Calculations on Si_Hf in an MIM capacitor (monoclinic HfO₂(010) dielectric, Mo(110) electrodes, 5.6 extra O/nm²) (10.6 Å from the electrode's outer plane at interface 2, in the monoclinic HfO2, at a site bonded to 7 O, 9.4×10¹³ per cm²) with r²SCAN (remark: one site in one model) yield a charge state at the electrode's Fermi level of 0.00 e, a number of Bader electrons that the electrode gains from the defect of 0.02, a Bader charge of the Si atom of 3.29 e and a length of the Si atom's shortest bond, to O of 1.640 Å.
Calculations on V_O in a monoclinic-HfO₂(001) stack between Ti₃AlC(001) electrodes (9.3 Å from the electrode's outer plane at interface 2, in the monoclinic HfO2, at a site bonded to 4 Hf, 7.5×10¹³ per cm²) with r²SCAN (remark: one site in one model) yield a charge state at the electrode's Fermi level of 0.00 e, a number of Bader electrons that the electrode gains from the defect of 0.00 and a shortest distance across the vacancy, Hf-Hf of 3.40 Å.